First-principles data

Calculations on a Ni-on-La substitution (NiLa) in hexagonal La2O3 [P-3m1, No. 164] (charge -2, spin 1/2, about C1 symmetry, nucleus: Ni with 3 O at 1.94 to 2.10 Å and 2 La at 3.00 to 3.02 Å, part of the defect and with the most spin) with PBEsol on HSE06 geometries (remark: transition-metal guests' couplings missed their lab check; the orbital term is left out, and may be large) yield a ⁶¹Ni anisotropic hyperfine coupling (A_∥ − A_iso)/2 of 69.5 MHz.